Task: estimate the r2SCAN+D4 result for ordered In0.75Ga0.25As0.5Sb0.5 (Pmm2).
Answer: computed VBM–CBM gap 0.00 eV

Task: estimate the LDA result for Ga3Np (P4/mmm) (remark: not the ground state).
Answer: magnetization M 0.00 μB/atom

Q: What does PBEsol give for LiCoSi2O6 (R3)?
A: The V/N is 7.9 Å³ per atom.

Q: What does r²SCAN give for PbGeSi3 (C2/m)?
A: The V/N is 23.9 Å³ per atom.